When Cu3SiSe2S2 (C2, No. 5) is calculated with r²SCAN, the density of electronic states at εF is 0.75 per eV per atom.
We ran r²SCAN on Ru3RhAl4 (I4/mmm) and found that its density of electronic states at εF is 0.54 per eV per atom.
When Co2MnNb4Se12 (C2/m) is calculated with r2SCAN+rVV10, the density of electronic states at εF is 0.22 per eV per atom.
We ran r²SCAN on Ni6Zn2Al (P-62m, No. 189) and found that its density of electronic states at εF is 0.57 per eV per atom.
We ran r²SCAN on Pt2AsO6 (P42/mnm, No. 136) and found that its density of electronic states at εF is 0.16 per eV per atom.
We ran r²SCAN on LaMg2PtSn (I4mm, No. 107) and found that its density of electronic states at εF is 0.42 per eV per atom.
When YFeRu (Imma, No. 74) is calculated with r²SCAN, the density of electronic states at εF is 0.73 per eV per atom.
We ran r²SCAN on PaSc3Ru3 (R3m) and found that its density of electronic states at εF is 0.41 per eV per atom.
When Ba2Ca3Pd2 (C2/m, No. 12) is calculated with r²SCAN, the density of electronic states at εF is 0.54 per eV per atom.
When YPTe (Pnma, No. 62) is calculated with r²SCAN, the density of electronic states at εF is 0.025 per eV per atom.
We ran r²SCAN on Hf2In (I4/mmm, No. 139) and found that its density of electronic states at εF is 0.90 per eV per atom.
When BaSr2CaCu (P4/mmm, No. 123) is calculated with r²SCAN, the density of electronic states at εF is 0.90 per eV per atom.
When Zr3Co8Ni (R3m, No. 160) is calculated with r²SCAN, the density of electronic states at εF is 0.90 per eV per atom.
We ran r²SCAN on LaB4 (lanthanum tetraboride) (P4/mbm, No. 127) and found that its density of electronic states at εF is 0.11 per eV per atom.
We ran r²SCAN on Y2Ru5GeB2 (P4/mbm, No. 127) and found that its density of electronic states at εF is 0.72 per eV per atom.
We ran r²SCAN on Sr3Ag2Au (Cmmm, No. 65) and found that its density of electronic states at εF is 0.76 per eV per atom.
We ran r²SCAN on CrMn2Pt9 (P4/mmm, No. 123) and found that its density of electronic states at εF is 0.93 per eV per atom.
When CrMn2CoN (P4/mmm, No. 123) is calculated with r²SCAN, the density of electronic states at εF is 0.50 per eV per atom.
We ran r²SCAN on Ba2SrZn3 (P4/mmm, No. 123) and found that its density of electronic states at εF is 0.68 per eV per atom.
When Y2Cu4AlGe3 (P-4m2, No. 115) is calculated with r²SCAN, the density of electronic states at εF is 0.30 per eV per atom.
When Mg2Ir5B2P (P4/mbm) is calculated with r²SCAN, the density of electronic states at εF is 0.27 per eV per atom.
When Nb2Pd4Au3 (C2/m) is calculated with r²SCAN, the density of electronic states at εF is 0.34 per eV per atom.
We ran r²SCAN on BaY4In5 (P4/mmm) and found that its density of electronic states at εF is 0.58 per eV per atom.
When Ba2Pt3AgBi4 (P-4m2, No. 115) is calculated with r2SCAN+rVV10, the density of electronic states at εF is 0.42 per eV per atom.
We ran r²SCAN on Y2RhIrZn (Imm2, No. 44) and found that its density of electronic states at εF is 0.48 per eV per atom.
When Pd12Zn3As (P4/mmm) is calculated with r²SCAN, the density of electronic states at εF is 0.88 per eV per atom.
When RhPt2B (Cm, No. 8) is calculated with r²SCAN, the density of electronic states at εF is 0.61 per eV per atom.
We ran r²SCAN on Ca5Mg2Ni2 (Cmce, No. 64) and found that its density of electronic states at εF is 0.56 per eV per atom.
We ran r²SCAN on Zn2Al (P-3m1, No. 164) and found that its density of electronic states at εF is 0.24 per eV per atom.
When Y3Mg3PtCuGa (P-6, No. 174) is calculated with r²SCAN, the density of electronic states at εF is 0.82 per eV per atom.
When Pd3Zn2Si (Cmmm, No. 65) is calculated with r²SCAN, the density of electronic states at εF is 0.34 per eV per atom.
When LaMgRu2Ge2 (P4mm, No. 99) is calculated with r²SCAN, the density of electronic states at εF is 0.38 per eV per atom.